With r²SCAN, we obtain for Ag on the Cu site in Cu2MgBa (No. 194) (1/16 substitution) a DOS near EF (about ±0.4 eV) of 0.499 states/eV per atom. With LDA, we obtain for Nb on the W site in Mo3WZr2 (No. 166) (1/4 substitution) a DOS near EF (about ±0.4 eV) of 0.659 states/eV per atom.